Simulation summary

Sc2ZrTlP2S2 (space group R-3m) by r²SCAN -> calculated E<sub>gap</sub> 0.0 eV
Hf1 O6 Ti2 (space group Pnma) by HSE -> static dielectric constant κ 39